Within r2SCAN, NbCd₃ (space group Pm3̄m) is found to have a bulk modulus B0 of 105 GPa.